Computed values

Ag2Na2Br3I (P4/mmm) by PET-OMAD-S (machine-learned potential) (remark: doubtful: the cell and its end members may not have kept one structure) => enthalpy of mixing ΔH_mix from the Pm-3m end members Na4Br3I and Ag4Br3I 24.44 meV/atom